DFT results

1. fragmentation of a free Mg(OH) molecule into Mg⁺ + OH⁻ by inelastic electron scattering: ωB97M-V//ωB97X-D3(BJ) (remark: not checked against measurements) thermochemical onset at 0 K 8.83 eV
2. the reaction CN* → C* + N* on Al-terminated RuAl(100): r2SCAN+rVV10//rev-vdW-DF2 (remark: the same calculation in rev-vdW-DF2 missed its lab check) activation barrier relative to the adsorbed reactant 2.06 eV